When a neutral Cd antisite on the S site in ytterbium cadmium sulfide Yb₂CdS₄ (space group I4₁/amd) (28-atom cell) is calculated with DFT-r2SCAN (remark: doubtful: a label or description may not fit the structure that was computed), the DOS within ~0.4 eV of EF is 3.798 states/eV per atom.
We ran DFT-r2SCAN on an Al atom occupying a Fe lattice site (site 2 of 2) in Mn₃Fe₄ intermetallic (space group R3) (1 in 20) (remark: doubtful: the cells may be in different spin or electronic states, so their differences needn't come from the stated change) and found that its substitutional energy is -5.95 eV.
When the (0001) surface of Pt₂Ga₂Al intermetallic (space group P3̄m1) (10.3 Å film) is calculated with DFT-HSE06 (remark: doubtful: it includes the strain energy of another functional's geometry), the γ_surf is 1.29 J m⁻².
We ran DFT-PBEsol on a Pt atom occupying a Ni lattice site (next to 4 Fe, 4 Mn and 4 Ni) in Mn₂Fe₂Ni₃ intermetallic (space group I4mm) (6.67% Pt) (remark: doubtful) and found that its cell parameter a is 2.453 angstrom, its lattice constant c is 24.67 angstrom, its average bond length at the dopant site (12 nearest neighbors) is 2.540 angstrom and its ΔV_atom/V_atom is 1.851 %.